ordered In₀.₅Ga₀.₅N (P3m1), neutral antisite indium on the gallium sublattice (InGa), supercell size: 36 atoms, reference: pure elements | SevenNet-l3i5 (machine-learned potential) | E_form 0.86 eV